Compound; Space group; Functional; Remark; Enthalpy of mixing ΔH_mix with respect to pure P63/mmc cobalt and P63/mmc palladium [meV atom⁻¹]
Pd3Co; P6_3/mmc; r²SCAN-L; doubtful: it includes the strain energy of another functional's geometry; 30.52
CoPd; Pmma; SevenNet-0 (machine-learned potential); -; 78.89